- Nb5Te4 (I4/m), Ga dopant on a Nb site (GaNb) (12-fold site), sublattice concentration 1/25: LDA (remark: doubtful: it includes the strain energy of another functional's geometry) substitution energy 2.37 eV
- InAl3P3As (Pm): HSE06 bulk modulus B 81 GPa
- Hf2PdGe2 (P4/mbm), (100) surface, slab thickness = 6.5 Å: mBEEF (remark: doubtful: it includes the strain energy of another functional's geometry) surface energy 1.83 J m⁻²
- Os3Pd4 (C2/m): GGA-PBEsol formation enthalpy 0.18 eV/atom
- CdZn4S2Se3 (R3m), (11-20) surface, 7.9 Å film: LDA calculated band gap E_g 1.77 eV
- AlGaSeSTe (Cc): WC (remark: doubtful) hole conductivity effective mass (directional harmonic mean) 0.576 m_e
- Al2ScCd (I4/mmm): LDA calculated band gap E_g 0.00 eV
- Y4ZnAl3 (P4/mmm), (110) surface, slab thickness = 10.0 Å: r2SCAN+SOC surface energy 1.13 J m⁻²
- Ta5Cu (C2/m), (110) surface, slab thickness = 6.4 Å: r2SCAN+SOC average DOS within approximately ±0.2 eV of the Fermi level 0.962 states/eV per atom
- Sr10Si10O (C2/m), Ca dopant on a Sr site (CaSr) (14-fold site), sublattice concentration 1/20: GGA-PBEsol average DOS within approximately ±0.4 eV of the Fermi level 0.329 states/eV per atom
- Sb4Te3 (C2/m), Mo dopant on a Sb site (MoSb) (site 4 of 4), sublattice concentration 1/24: LDA net magnetic moment of the simulation cell (spin only) 2.979 μB, maximum site-projected spin moment 2.296 μB
- SrLaNiO4 (I4mm): optPBE-vdW average DOS within approximately ±0.2 eV of the Fermi level 0.187 states/eV per atom, spin polarization near the Fermi level 2.34 %, maximum site-projected spin moment 0.242 μB